Computed values

InGaZnO4 with an amorphous structure, In atom (bonded to 5 O; to 6 O without the defect; 3.43 Å from the defect) (the lower in shift of 2 such) at interstitial H (charge -1; as a hydroxyl; nearest metals Zn at 2.4 Å, Zn at 2.4 Å, Zn at 2.4 Å, Zn at 2.9 Å and Zn at 3.0 Å) by r2SCAN (remark: not checked against measurements; a learned potential made the glass; metals trap two of the electrons, and in HSE06 such forms are almost never as stable as charge +1; includes a lasting rearrangement of the glass; without the cell's charged background, about 0.2 eV higher per unit of positive charge; with the core hole its sign may differ) -> initial-state In 1s core-level binding energy shift relative to the In average in the defect-free film 0.00 eV, initial-state indium 1s core-electron binding energy minus that of the same atom without the defect 0.32 eV
In2O3 with an amorphous structure, In atom (bonded to 5 O; to 6 O without the defect; 2.54 Å from the defect) at an O vacancy (charge 0; the missing O was bonded to 4 In; nearest metals In at 1.6 Å, In at 1.8 Å, In at 2.2 Å, In at 2.5 Å and In at 3.6 Å) by r2SCAN (remark: not checked against measurements; a learned potential made the glass; with the core hole its sign may differ) -> initial-state In 1s core-level binding energy shift relative to the In average in the defect-free film 0.12 eV, initial-state indium 1s core-electron binding energy minus that of the same atom without the defect 0.15 eV
amorphous multicomponent oxide with In, Ga and Zn cations in a mole ratio of 4:1:1, In atom (bonded to 6 O; 2.48 Å from the defect) at interstitial H (charge -1; as H on metal; nearest metals Zn at 1.7 Å, In at 2.3 Å, In at 2.4 Å, In at 2.5 Å and In at 3.0 Å) by r2SCAN (remark: not checked against measurements; a learned potential made the glass; usually not the lowest form at this charge; includes a lasting rearrangement of the glass; without the cell's charged background, about 0.2 eV higher per unit of positive charge; with the core hole its sign may differ) -> initial-state In 1s core-level binding energy shift relative to the In average in the defect-free film 0.36 eV, initial-state indium 1s core-electron binding energy minus that of the same atom without the defect 0.69 eV
amorphous indium gallium oxide with an atomic In:Ga ratio of 3:1, In atom (bonded to 5 O; 3.19 Å from the defect) at an O vacancy (charge +2; the missing O was bonded to 4 In; nearest metals In at 2.3 Å, In at 2.3 Å, In at 2.5 Å, In at 3.0 Å and In at 3.2 Å) by r2SCAN (remark: not checked against measurements; a learned potential made the glass; includes a lasting rearrangement of the glass; without the cell's charged background, about 0.2 eV higher per unit of positive charge; with the core hole its sign may differ) -> initial-state In 1s core-level binding energy shift relative to the In average in the defect-free film 0.21 eV, initial-state indium 1s core-electron binding energy minus that of the same atom without the defect 0.12 eV
amorphous multicomponent oxide with In, Ga and Zn cations in a mole ratio of 5:1:3, In atom (bonded to 6 O; 3.88 Å from the defect) at interstitial H (charge -1; as a hydroxyl; nearest metals Zn at 2.6 Å, In at 2.6 Å, Zn at 3.0 Å, In at 3.0 Å and In at 3.2 Å) by r2SCAN (remark: not checked against measurements; a learned potential made the glass; it may ionize in a larger cell; metals trap two of the electrons, and in HSE06 such forms are almost never as stable as charge +1; includes a lasting rearrangement of the glass; without the cell's charged background, about 0.2 eV higher per unit of positive charge; with the core hole its sign may differ) -> initial-state In 1s core-level binding energy shift relative to the In average in the defect-free film 0.27 eV, initial-state indium 1s core-electron binding energy minus that of the same atom without the defect 0.24 eV
amorphous multicomponent oxide with In, Ga and Zn cations in a mole ratio of 3:1:2, In atom (bonded to 5 O; 3.76 Å from the defect) at an O vacancy holding one H (charge +1; as H on metal; the missing O was bonded to 2 In and 1 Ga; nearest metals In at 2.0 Å, In at 2.4 Å, Ga at 2.4 Å, Ga at 3.2 Å and Zn at 3.5 Å) by r2SCAN (remark: not checked against measurements; a learned potential made the glass; without the cell's charged background, about 0.2 eV higher per unit of positive charge; with the core hole its sign may differ) -> initial-state In 1s core-level binding energy shift relative to the In average in the defect-free film 0.25 eV, initial-state indium 1s core-electron binding energy minus that of the same atom without the defect 0.07 eV
amorphous In-Ga-Zn oxide (In:Ga:Zn = 10:1:1), In atom (bonded to 5 O; 3.32 Å from the defect) at interstitial H (charge -1; as H on metal; nearest metals In at 1.9 Å, In at 1.9 Å, In at 2.4 Å, Zn at 2.7 Å and In at 3.0 Å) by r2SCAN (remark: not checked against measurements; a learned potential made the glass; usually not the lowest form at this charge; without the cell's charged background, about 0.2 eV higher per unit of positive charge; with the core hole its sign may differ) -> initial-state In 1s core-level binding energy shift relative to the In average in the defect-free film 0.28 eV, initial-state indium 1s core-electron binding energy minus that of the same atom without the defect 0.11 eV
amorphous indium zinc oxide with an atomic In:Zn ratio of 2:1, In atom (bonded to 5 O; 3.90 Å from the defect) at interstitial H (charge -1; as H on metal; nearest metals Zn at 1.7 Å, In at 2.0 Å, Zn at 2.7 Å, In at 2.8 Å and In at 3.2 Å) by r2SCAN (remark: not checked against measurements; a learned potential made the glass; usually not the lowest form at this charge; without the cell's charged background, about 0.2 eV higher per unit of positive charge; with the core hole its sign may differ) -> initial-state In 1s core-level binding energy shift relative to the In average in the defect-free film -0.23 eV, initial-state indium 1s core-electron binding energy minus that of the same atom without the defect -0.12 eV